crystal & symmetry & case & theory & DOS within ~0.2 eV of E$_{F}$ [states/eV per atom] \\
\hline
La$_{2}$AgAuIn$_{2}$Ga$_{4}$ & C2, #5 & biaxial ε$_{∥}$ = +1.6%, (001) plane & r2SCAN+SOC & 0.279 \\